compound  space group  functional  calculated band gap Eg [eV]
MgBeHg2S4  I-42m  r2SCANh  2.1